Computed values

At the r²SCAN level, Y3Cu2Au [P4/mmm] (remark: metallic, and in good metals electrons carry most of the heat) shows an electronic thermal conductivity LσT at 300 K (Wiedemann–Franz) of 29 W/(m K), a ratio of bulk modulus to shear modulus of 2.24, a longitudinal sound velocity of 4.12 km/s, a transverse wave speed c$_{T}$ of 2.18 km/s, an average sound velocity of 2.44 km/s, a θ$_{D}$ of 260 K and an amorphous limit of the lattice thermal conductivity of 0.61 W/(m K). At the r²SCAN level, InRh$_{2}$Y$_{3}$ [P4/mmm] (remark: metallic, and in good metals electrons carry most of the heat) shows a carrier thermal conductivity LσT at 300 K calculated with PBEsol of 35 W/(m K), a ratio of bulk modulus to shear modulus of 2.87, a longitudinal sound velocity of 4.20 km/s, a transverse wave speed c$_{T}$ of 2.05 km/s, an average sound velocity of 2.30 km/s, a θ$_{D}$ of 244 K and an amorphous limit of the lattice thermal conductivity of 0.58 W/(m K). At the r2SCAN+rVV10 level, La$_{8}$GeAs$_{3}$Se$_{4}$ [R$\bar{3}$m] (remark: metallic, and in good metals electrons carry most of the heat) shows an electronic thermal conductivity at 300 K from the Wiedemann–Franz law (r2SCAN) of 32 W/(m K), a ratio of bulk modulus to shear modulus of 1.73, a longitudinal sound velocity of 4.53 km/s, a transverse wave speed c$_{T}$ of 2.59 km/s, an average sound velocity of 2.88 km/s, a θ$_{D}$ of 279 K and an amorphous limit of the lattice thermal conductivity of 0.57 W/(m K). At the r2SCAN+rVV10 level, AgPrSb$_{2}$ [P4/nmm] (remark: metallic, and in good metals electrons carry most of the heat) shows an electronic thermal conductivity at 300 K from the Wiedemann–Franz law (r2SCAN) of 30 W/(m K), a ratio of bulk modulus to shear modulus of 2.02, a longitudinal sound velocity of 3.86 km/s, a transverse wave speed c$_{T}$ of 2.11 km/s, an average sound velocity of 2.35 km/s, a θ$_{D}$ of 237 K and an amorphous limit of the lattice thermal conductivity of 0.52 W/(m K). According to r²SCAN, SnAuCu [I4/mmm] (remark: metallic, and in good metals electrons carry most of the heat) has an electronic thermal conductivity LσT at 300 K (Wiedemann–Franz) of 68 W/(m K), a ratio of bulk modulus to shear modulus of 3.05, a longitudinal sound velocity of 3.59 km/s, a transverse wave speed c$_{T}$ of 1.71 km/s, an average sound velocity of 1.93 km/s, a θ$_{D}$ of 219 K and an amorphous limit of the lattice thermal conductivity of 0.57 W/(m K). According to r²SCAN, Ni2PtB [Cmcm] (remark: metallic, and in good metals electrons carry most of the heat) has an electronic thermal conductivity LσT at 300 K (Wiedemann–Franz) of 57 W/(m K), a ratio of bulk modulus to shear modulus of 3.66, a longitudinal sound velocity of 5.10 km/s, a transverse wave speed c$_{T}$ of 2.28 km/s, an average sound velocity of 2.58 km/s, a θ$_{D}$ of 351 K and an amorphous limit of the lattice thermal conductivity of 1.1 W/(m K). According to r²SCAN, L12 Ni$_{3}$Ge (remark: metallic, and in good metals electrons carry most of the heat) has an electronic thermal conductivity LσT at 300 K (Wiedemann–Franz) of 19 W/(m K), a ratio of bulk modulus to shear modulus of 2.19, a longitudinal sound velocity of 6.08 km/s, a transverse wave speed c$_{T}$ of 3.24 km/s, an average sound velocity of 3.62 km/s, a θ$_{D}$ of 485 K and an amorphous limit of the lattice thermal conductivity of 1.4 W/(m K). At the r²SCAN level, Zr$_{2}$Hf$_{2}$C$_{3}$ [C2/m] (remark: metallic, and in good metals electrons carry most of the heat) shows an electronic thermal conductivity LσT at 300 K (Wiedemann–Franz) of 31 W/(m K), a ratio of bulk modulus to shear modulus of 1.34, a longitudinal sound velocity of 6.27 km/s, a transverse wave speed c$_{T}$ of 3.84 km/s, an average sound velocity of 4.24 km/s, a θ$_{D}$ of 515 K and an amorphous limit of the lattice thermal conductivity of 1.3 W/(m K). At the r²SCAN level, Zr5Zn [P4/mmm] (remark: metallic, and in good metals electrons carry most of the heat) shows an electronic thermal conductivity LσT at 300 K (Wiedemann–Franz) of 9.3 W/(m K), a ratio of bulk modulus to shear modulus of 2.71, a longitudinal sound velocity of 4.58 km/s, a transverse wave speed c$_{T}$ of 2.28 km/s, an average sound velocity of 2.56 km/s, a θ$_{D}$ of 272 K and an amorphous limit of the lattice thermal conductivity of 0.65 W/(m K). At the r²SCAN level, IrLaSiN [P4/nmm] (remark: metallic, and in good metals electrons carry most of the heat) shows an electronic thermal conductivity LσT at 300 K (Wiedemann–Franz) of 20 W/(m K), a ratio of bulk modulus to shear modulus of 1.85, a longitudinal sound velocity of 5.67 km/s, a transverse wave speed c$_{T}$ of 3.18 km/s, an average sound velocity of 3.54 km/s, a θ$_{D}$ of 413 K and an amorphous limit of the lattice thermal conductivity of 1.0 W/(m K). At the r²SCAN level, Rh3Zn2In [P4/mmm] (remark: metallic, and in good metals electrons carry most of the heat) shows an electronic thermal conductivity LσT at 300 K (Wiedemann–Franz) of 170 W/(m K), a ratio of bulk modulus to shear modulus of 2.25, a longitudinal sound velocity of 5.28 km/s, a transverse wave speed c$_{T}$ of 2.79 km/s, an average sound velocity of 3.12 km/s, a θ$_{D}$ of 383 K and an amorphous limit of the lattice thermal conductivity of 1.0 W/(m K). According to r²SCAN, SnSc$_{3}$C [Pm$\bar{3}$m] (remark: metallic, and in good metals electrons carry most of the heat) has an electronic thermal conductivity LσT at 300 K (Wiedemann–Franz) of 29 W/(m K), a ratio of bulk modulus to shear modulus of 1.22, a longitudinal sound velocity of 6.88 km/s, a transverse wave speed c$_{T}$ of 4.31 km/s, an average sound velocity of 4.74 km/s, a θ$_{D}$ of 534 K and an amorphous limit of the lattice thermal conductivity of 1.2 W/(m K).